Simulation summary

r2SCAN-D4//PBE0-D3(BJ) gives the gas-phase reaction SnH2I2 → SnH2I + I a bond dissociation enthalpy at 298 K of 249.0 kJ/mol.
PBE0-D3(BJ) predicts that the gas-phase reaction SbH2(SiH3) → SbH2 + SiH3 has a bond dissociation enthalpy at 298 K of 241.1 kJ/mol and an entropy change of the reaction at 298 K and 1 bar of 146 J/(mol K).
PBE0-D3(BJ) predicts that the gas-phase reaction In(NHtBu)3 → In(NHtBu)2 + NHtBu (remark: not checked against measurements) has a bond dissociation enthalpy at 298 K of 255.2 kJ/mol and an entropy change of the reaction at 298 K and 1 bar of 199 J/(mol K).
PBE0-D3(BJ) predicts that the gas-phase reaction Al(NHMe)3 → Al(NHMe)2 + NHMe (remark: not checked against measurements) has a bond dissociation enthalpy at 298 K of 388.5 kJ/mol and an entropy change of the reaction at 298 K and 1 bar of 182 J/(mol K).
r2SCAN-D4//PBE0-D3(BJ) predicts that the gas-phase reaction SnCl4(OMe2) → SnCl4 + Me2O (remark: not checked against measurements) has a bond dissociation enthalpy at 298 K of 35.1 kJ/mol.
ωB97M(2)//PBE0-D3(BJ) predicts that the gas-phase reaction InCl2 → InCl + Cl (remark: not checked against measurements) has a bond dissociation enthalpy at 298 K of 179.6 kJ/mol.
r2SCAN-D4//PBE0-D3(BJ) predicts that the gas-phase reaction Zn(CF3)2 → Zn(CF3) + CF3 (remark: the same calculation in ωB97M-V missed its lab check) has a bond dissociation enthalpy at 298 K of 271.2 kJ/mol.
ωB97M-V//PBE0-D3(BJ) predicts that the gas-phase reaction MnCp(CO)2(py) → MnCp(CO)(py) + CO (py: pyridine) (remark: this method missed its lab check; unsure, as CCSD(T) disagrees; a ground state's spin is unsure) has a bond dissociation enthalpy at 298 K of 143.1 kJ/mol, a Gibbs free energy of reaction at 298 K and 1 bar of 88 kJ/mol, a Gibbs free energy of reaction at 500 K and 1 bar of 51 kJ/mol and a Gibbs free energy of reaction at 700 K and 1 bar of 13 kJ/mol.
PBE0-D3(BJ) gives the gas-phase reaction MoO(NH2)4 → MoO(NH2)3 + NH2 (remark: not checked against measurements) a bond dissociation enthalpy at 298 K of 201.7 kJ/mol and an entropy change of the reaction at 298 K and 1 bar of 186 J/(mol K).
PBE0-D3(BJ) predicts that the gas-phase reaction Si(NHMe)(OMe)3 → Si(OMe)3 + NHMe (remark: not checked against measurements) has a bond dissociation enthalpy at 298 K of 431.6 kJ/mol and an entropy change of the reaction at 298 K and 1 bar of 180 J/(mol K).
CCSD(T)//PBE0-D3(BJ) predicts that the gas-phase reaction Sb(NHtBu)3 → Sb(NHtBu)2 + NHtBu (remark: not checked against measurements) has a bond dissociation enthalpy at 298 K of 261.2 kJ/mol.
ωB97M(2)//PBE0-D3(BJ) gives the gas-phase reaction ZnEt2(C2H4) → ZnEt2 + C2H4 (remark: not checked against measurements; a ligand is only loosely held) a bond dissociation enthalpy at 298 K of 12.1 kJ/mol.
r2SCAN-D4//PBE0-D3(BJ) gives the gas-phase reaction MoCl5(SMe) → MoCl5 + SMe (remark: not checked against measurements; the program warned about an electronic state) a bond dissociation enthalpy at 298 K of 103.1 kJ/mol.
r2SCAN-D4//PBE0-D3(BJ) predicts that the gas-phase reaction BiMe2(NiPr2) → BiMe2 + NiPr2 (remark: not checked against measurements) has a bond dissociation enthalpy at 298 K of 149.9 kJ/mol.
CCSD(T)//PBE0-D3(BJ) predicts that the gas-phase reaction Ge(OH)3 → Ge(OH)2 + OH (remark: not checked against measurements) has a bond dissociation enthalpy at 298 K of 193.2 kJ/mol.
r2SCAN-D4//PBE0-D3(BJ) predicts that the gas-phase reaction Ga(SiCl3)Cl2 → GaCl2 + SiCl3 (remark: not checked against measurements) has a bond dissociation enthalpy at 298 K of 254.4 kJ/mol.
PBE0-D3(BJ) gives the gas-phase reaction RuCpMe(CO)2 → RuMe(CO)2 + Cp (remark: not checked against measurements) a bond dissociation enthalpy at 298 K of 405.0 kJ/mol and an entropy change of the reaction at 298 K and 1 bar of 226 J/(mol K).
CCSD(T)//PBE0-D3(BJ) predicts that the gas-phase reaction SiF3(OH) → SiF2(OH) + F has a bond dissociation enthalpy at 298 K of 687.7 kJ/mol.
PBE0-D3(BJ) gives the gas-phase reaction TaEt4 → TaEt3 + Et (remark: a ground state's spin is unsure) a bond dissociation enthalpy at 298 K of 277.9 kJ/mol and an entropy change of the reaction at 298 K and 1 bar of 173 J/(mol K).
CCSD(T)//PBE0-D3(BJ) predicts that the gas-phase reaction PH2Ph → PH2 + Ph (remark: not checked against measurements; a structure keeps a stray imaginary mode) has a bond dissociation enthalpy at 298 K of 341.2 kJ/mol.
r2SCAN-D4//PBE0-D3(BJ) predicts that the gas-phase reaction AlCl2(OiPr) → AlCl(OiPr) + Cl (remark: not checked against measurements) has a bond dissociation enthalpy at 298 K of 481.1 kJ/mol.
ωB97M(2)//PBE0-D3(BJ) gives the gas-phase reaction SbCl3(PH3) → SbCl3 + PH3 (remark: not checked against measurements; a ligand is only loosely held) a bond dissociation enthalpy at 298 K of 13.4 kJ/mol.
r2SCAN-D4//PBE0-D3(BJ) predicts that the gas-phase reaction SiMe3(Me-amd) → SiMe2(Me-amd) + Me (Me-amd: N,N'-dimethylacetamidinato) has a bond dissociation enthalpy at 298 K of 324.3 kJ/mol.
CCSD(T)//PBE0-D3(BJ) gives the gas-phase reaction Mo(EtCp)(CO)2(NO) → Mo(CO)2(NO) + EtCp (remark: not checked against measurements; a large T1 diagnostic; the program warned about an electronic state) a bond dissociation enthalpy at 298 K of 539.1 kJ/mol.
ωB97M-V//PBE0-D3(BJ) gives the gas-phase reaction Fe(thd)3 → Fe(thd)2 + thd (thd: 2,2,6,6-tetramethyl-3,5-heptanedionato) (remark: not checked against measurements; a ground state's spin is unsure) a bond dissociation enthalpy at 298 K of 243.4 kJ/mol, a Gibbs free energy of reaction at 298 K and 1 bar of 174 kJ/mol, a Gibbs free energy of reaction at 500 K and 1 bar of 124 kJ/mol and a Gibbs free energy of reaction at 700 K and 1 bar of 75 kJ/mol.
PBE0-D3(BJ) gives the gas-phase reaction MoCp(CO)2(NO) → MoCp(CO)(NO) + CO (remark: this method missed its lab check; a ground state's spin is unsure) a bond dissociation enthalpy at 298 K of 228.6 kJ/mol and an entropy change of the reaction at 298 K and 1 bar of 158 J/(mol K).
ωB97M(2)//PBE0-D3(BJ) predicts that the gas-phase reaction SnBr2 → SnBr + Br (remark: spin-orbit coupling is treated only roughly) has a bond dissociation enthalpy at 298 K of 322.3 kJ/mol.
ωB97M-V//PBE0-D3(BJ) gives the gas-phase reaction Mo(thd)3 → Mo(thd)2 + thd (thd: 2,2,6,6-tetramethyl-3,5-heptanedionato) (remark: not checked against measurements) a bond dissociation enthalpy at 298 K of 429.1 kJ/mol, a Gibbs free energy of reaction at 298 K and 1 bar of 359 kJ/mol, a Gibbs free energy of reaction at 500 K and 1 bar of 311 kJ/mol and a Gibbs free energy of reaction at 700 K and 1 bar of 262 kJ/mol.
PBE0-D3(BJ) gives the gas-phase reaction GaH2(SMe) → GaH2 + SMe (remark: not checked against measurements) a bond dissociation enthalpy at 298 K of 339.9 kJ/mol and an entropy change of the reaction at 298 K and 1 bar of 151 J/(mol K).
ωB97M(2)//PBE0-D3(BJ) predicts that the gas-phase reaction BCl2(OSiH3) → BCl(OSiH3) + Cl (remark: not checked against measurements) has a bond dissociation enthalpy at 298 K of 502.5 kJ/mol.
CCSD(T)//PBE0-D3(BJ) predicts that the gas-phase reaction TaF(OH)4 → Ta(OH)4 + F has a bond dissociation enthalpy at 298 K of 606.5 kJ/mol.
PBE0-D3(BJ) gives the gas-phase reaction AlH2(OEt) → AlH(OEt) + H (remark: not checked against measurements) a bond dissociation enthalpy at 298 K of 332.6 kJ/mol and an entropy change of the reaction at 298 K and 1 bar of 117 J/(mol K).